DFT results

gaseous GeCl(OH)3, name: chlorotrihydroxygermane / ωB97M-V//ωB97X-D3(BJ) / Ge 4s AO contribution to the excess-electron MO (optimized anion) 29 % / O 2p AO contribution to the excess-electron MO (optimized anion) 26 % / Ge 4p AO contribution to the excess-electron MO (optimized anion) 20 % / Cl 3p AO contribution to the excess-electron MO (optimized anion) 17 % / share of the attached electron's orbital in the relaxed anion not accounted for by the isolated atoms' occupied shells 5 % / root-mean-square radius of the excess electron's orbital at the optimized anion geometry 2.0 Å
gaseous GeF(OH)3, name: fluorotrihydroxygermane / ωB97M-V//ωB97X-D3(BJ) / Ge 4s AO contribution to the excess-electron MO (optimized anion) 30 % / O 2p AO contribution to the excess-electron MO (optimized anion) 26 % / Ge 4p AO contribution to the excess-electron MO (optimized anion) 23 % / F 2p AO contribution to the excess-electron MO (optimized anion) 9 % / share of the attached electron's orbital in the relaxed anion not accounted for by the isolated atoms' occupied shells 7 % / root-mean-square radius of the excess electron's orbital at the optimized anion geometry 1.8 Å